Calculated properties

Formula, Functional, Remark, Result
Sn₀.₁Ge₀.₂₆Se₀.₆₄ glass, r²SCAN+rVV10, a learned potential made the glass; its conductivities tend to be high, Cahill-Pohl minimum thermal conductivity at 300 K 0.27 W/(m K); Cahill-Pohl minimum thermal conductivity at high temperature 0.27 W/(m K); longitudinal speed of sound 2.25 km/s; transverse speed of sound 1.21 km/s
amorphous Si73C14H13 at 2.281 g/cm³, r²SCAN+rVV10, a learned potential made the glass, harmonic heat capacity (500 K) 0.941 J/(g K); harmonic heat capacity (600 K) 0.981 J/(g K)